cubic perovskite cesium strontium chloride
functional: r2SCAN+rVV10
occupied Cs p-band center: -6.12 eV
energy gap from the top of the Cs p band up to the bottom of the Cl p band: 4.66 eV